First-principles data

compound; system; method; remark; result
hydroxylated m-HfO2(-111) with terminal and bridging OH coverages of 2.3 and 2.3 nm⁻²; "surface O atom (bonded to 3 Hf, and to Ta of the adsorbate; 1.1 Å below the adsorbate-free surface's top heavy atom) beside the adsorbed product of the step O-Ta(NMe2)4* + H2O → O-Ta(NMe2)3(OH)* + HNMe2 (earlier: Ta(NMe2)5 binds at O-H and loses NMe2 as HNMe2), coverage 0.76 per nm²"; PBEsol ΔSCF on r2SCAN+rVV10 geometries; "its lab check passed, but had no case like this; the product may have lower forms"; "O 1s binding energy (referenced to the vacuum level of the adsorbate-free surface, calibrated to one measured line) 535.38 eV; EB(O 1s) − EB(substrate O 1s) 0.03 eV"
monoclinic ZrO2(-111) hydroxylated to 4.5 bridged OH groups/nm²; "O atom (bonded to H and C; donating an H bond to O) of intact adsorbed EtCOOH, coverage 0.75 per nm²"; PBEsol ΔSCF on r2SCAN+rVV10 geometries; "its lab check passed, but had no case like this; at best metastable, as a reacted form is lower; a bond of the surface opens"; "O 1s binding energy (referenced to the vacuum level of the adsorbate-free surface, calibrated to one measured line) 537.48 eV; EB(O 1s) − EB(substrate O 1s) 2.65 eV"
hydroxylated β-Ga2O3(010) at a terminal OH coverage of 5.8 nm⁻² and a bridging OH coverage of 5.8 nm⁻²; "surface O atom (bonded to 2 H and Ga; donating an H bond to Cl; 0.2 Å below the adsorbate-free surface's top heavy atom) beside reacted HCl (split into Cl (on Ga) and H (on O)), coverage 0.73 per nm²"; HSE06 ΔSCF on r2SCAN+rVV10 geometries; "its lab check passed, but had no case like this; other products may be lower"; "O 1s binding energy (referenced to the vacuum level of the adsorbate-free surface, calibrated to one measured line) 539.49 eV; EB(O 1s) − EB(substrate O 1s) 3.73 eV"
Si(100)-2×1 surface saturated with H–Si–Si–OH dimers, all oriented the same way within a row; "surface O atom (bonded to H and Si, and to Al of the adsorbate; donating an H bond to O; level with the adsorbate-free surface's top heavy atom) beside intact adsorbed AlMeCl2, coverage 0.85 per nm²"; HSE06 ΔSCF on r2SCAN+rVV10 geometries; "its lab check passed, but had no case like this; the surface is metastable, as it has a lower form"; O 1s binding energy (referenced to the vacuum level of the adsorbate-free surface, calibrated to one measured line) 537.72 eV
AlN(0001) with 0.75 ML OH and 0.25 ML H2O together capping every top Al atom; "O atom (in a molecule with no bond to the surface; bonded to 3 H; donating 3 H bonds to O) of intact adsorbed H2O, coverage 1.00 per nm²"; HSE06 ΔSCF on r2SCAN+rVV10 geometries; "its lab check passed, but had no case like this; the slab has an unscreened polarization field; the surface is metastable, as it has a lower form; the slab's own field lowers the top's lines by roughly 0.55 eV against the substrate's"; O 1s binding energy (referenced to the vacuum level of the adsorbate-free surface, calibrated to one measured line) 538.18 eV
hydroxylated α-Al2O3(0001) surface with 15.3 bridging OH groups per nm²; "surface O atom (bonded to H and 2 Al, and to Al of the adsorbate; donating 2 H bonds to O; 0.1 Å above the adsorbate-free surface's top heavy atom) beside intact adsorbed Al(OiPr)3, coverage 0.73 per nm²"; PBEsol ΔSCF on r2SCAN+rVV10 geometries; its lab check passed, but had no case like this; "O 1s binding energy (referenced to the vacuum level of the adsorbate-free surface, calibrated to one measured line) 536.70 eV; EB(O 1s) − EB(substrate O 1s) 2.36 eV"
α-cristobalite SiO2 (101) with silanol number αOH = 4.9 nm⁻² (single silanols); "surface O atom (bonded to H and Si, and to La of the adsorbate; level with the adsorbate-free surface's top heavy atom) beside the adsorbed product of the step O-La(C5H5)2* + O3 → O-La(C5H5)(C5H5O3)* (earlier: LaCp3 binds at O-H and loses Cp as CpH), coverage 0.61 per nm²"; PBEsol ΔSCF on r2SCAN+rVV10 geometries; "its lab check passed, but had no case like this; the product may have lower forms"; "O 1s binding energy (referenced to the vacuum level of the adsorbate-free surface, calibrated to one measured line) 539.02 eV; EB(O 1s) − EB(substrate O 1s) 1.08 eV"
clean c-TaN(100) with a distorted structure; "O atom (in CH3O; bonded to C, and to Ta of the surface) of reacted SiMe3(OMe) (split into C3H9Si (on N) and CH3O (on Ta)), coverage 0.65 per nm²"; PBEsol ΔSCF on r2SCAN+rVV10 geometries; "its lab check passed, but had no case like this; the thin slab distorts; the surface is metastable, as it has a lower form; the slab is probably too thin, so it may be 0.4 eV off; other products may be lower"; binding energy of the O 1s photoemission line (zero at the Fermi level, calibrated using one measured line) 531.61 eV
bare anatase TiO2(101); "surface O atom (bonded to 3 Ti, and to Ta of the adsorbate; 0.5 Å below the adsorbate-free surface's top heavy atom) beside the adsorbed product of the step Ta(NMe2)5 → Ta(NMe2)4* + NMe2*, coverage 0.86 per nm²"; PBEsol ΔSCF on r2SCAN+rVV10 geometries; "its lab check passed, but had no case like this; the product may have lower forms"; "O 1s binding energy (referenced to the vacuum level of the adsorbate-free surface, calibrated to one measured line) 535.96 eV; EB(O 1s) − EB(substrate O 1s) 0.29 eV"
bare GaAs(110); O atom (bonded to H and C) of intact adsorbed HCOOH, coverage 0.74 per nm²; PBEsol ΔSCF on r2SCAN+rVV10 geometries; "its lab check passed, but had no case like this; less sure, as electrons probably drifted into a level that the hole pulls down"; O 1s binding energy (referenced to the vacuum level of the adsorbate-free surface, calibrated to one measured line) 538.99 eV
hydroxylated ZnO(10-10) surface of wurtzite with 3.0 terminal OH, 3.0 bridging OH and 3.0 H2O molecules per nm²; "surface O atom (bonded to H and Zn, and to Ga of the adsorbate; accepting an H bond from O; 0.1 Å above the adsorbate-free surface's top heavy atom) beside the adsorbed product of the step O-H* + GaMe3 → O-GaMe2* + CH4, coverage 0.75 per nm²"; HSE06 ΔSCF on r2SCAN+rVV10 geometries; "its lab check passed, but had no case like this; the product may have lower forms"; "O 1s binding energy (referenced to the vacuum level of the adsorbate-free surface, calibrated to one measured line) 536.86 eV; EB(O 1s) − EB(substrate O 1s) 1.91 eV"
Ru(0001) slab with an ordered (2×2) overlayer of O adatoms in threefold hcp positions (¼ monolayer); "O atom (bonded to C and Hf, and to Ru of the surface; one of 2 alike) of intact adsorbed Hf(OtBu)4, coverage 0.57 per nm²"; r2SCAN ΔSCF on r2SCAN+rVV10 geometries; "its lab check passed, but had no case like this; a bond of the surface opens"; binding energy of the O 1s photoemission line (zero at the Fermi level, calibrated using one measured line) 530.28 eV
Si0.5Ge0.5(100) with Si–OH and Ge–H on every dimer, alternating sides along the dimer row; "O atom (bonded to Ru, and to Si of the surface; one of 2 alike) of intact adsorbed RuO4, coverage 0.82 per nm²"; PBEsol ΔSCF on r2SCAN+rVV10 geometries; "its lab check passed, but had no case like this; one random arrangement of the alloy; at best metastable, as a reacted form is lower; a bond of the surface opens; less sure, as electrons probably drifted into a level that the hole pulls down"; O 1s binding energy (referenced to the vacuum level of the adsorbate-free surface, calibrated to one measured line) 535.04 eV
hydroxylated hexagonal La2O3(0001), with 10.0 OH per nm²; "surface O atom (bonded to H and 2 La, and to Ta of the adsorbate; 0.1 Å above the adsorbate-free surface's top heavy atom) beside the adsorbed product of the step O-Ta(NtBu)(NEt2)2* + H2O → O-Ta(NtBu)(NEt2)(OH)* + HNEt2 (earlier: Ta(NtBu)(NEt2)3 binds at O-H and loses NEt2 as HNEt2), coverage 0.83 per nm²"; PBEsol ΔSCF on r2SCAN+rVV10 geometries; "its lab check passed, but had no case like this; one of several forms of this termination; the surface is metastable, as it has a lower form; the product may have lower forms; a little less sure, as it converged slowly"; O 1s binding energy (referenced to the vacuum level of the adsorbate-free surface, calibrated to one measured line) 534.75 eV
pristine rutile SnO2(110); "O atom (in C5HF6O2; bonded to C, and to Sn of the surface; one of 2 alike) of reacted hexafluoroacetylacetone (enol) (split into C5HF6O2 (on Sn) and H (on O)), coverage 0.78 per nm²"; HSE06 ΔSCF on r2SCAN+rVV10 geometries; "its lab check passed, but had no case like this; other products may be lower"; "O 1s binding energy (referenced to the vacuum level of the adsorbate-free surface, calibrated to one measured line) 538.30 eV; EB(O 1s) − EB(substrate O 1s) 1.30 eV"
hydroxylated bixbyite In2O3(111) surface with 3.4 bridging OH groups per nm²; "surface O atom (bonded to 3 In, and to Mg of the adsorbate; 0.4 Å below the adsorbate-free surface's top heavy atom) beside the adsorbed product of the step O-H* + MgCp2 → O-Mg(C5H5)* + CpH, coverage 0.56 per nm²"; PBEsol ΔSCF on r2SCAN+rVV10 geometries; "its lab check passed, but had no case like this; the product may have lower forms"; "O 1s binding energy (referenced to the vacuum level of the adsorbate-free surface, calibrated to one measured line) 534.11 eV; EB(O 1s) − EB(substrate O 1s) 0.05 eV"
W(110) (clean surface); "O atom (in C5H7CuO2; bonded to C and Cu) of the adsorbed product of the step Cu(acac)2 → Cu(acac)* + acac*, coverage 0.88 per nm²"; PBEsol ΔSCF on r2SCAN+rVV10 geometries; "its lab check passed, but had no case like this; the product may have lower forms"; binding energy of the O 1s photoemission line (zero at the Fermi level, calibrated using one measured line) 531.37 eV
TiN(001)/m-ZrO2(010)/TiN(001) (+5.5 O/nm²); "O atom (bonded to 3 Zr at 2.10 to 2.26 Å and 1 Y at 2.25 Å; bonded to the added Y; 4.5 Å into the monoclinic ZrO2(010) from the electrode's outer plane) at Y on Zr's site (2.9 Å into the monoclinic ZrO2(010) from the electrode's outer plane) in a stack"; PBEsol ΔSCF on r2SCAN geometries; "atoms' shifts narrowly missed their lab check; one small model of the interface; the oxide's binding energies are probably too high"; O 1s CEBE (zero at EF, scale calibrated to one measured line) 530.80 eV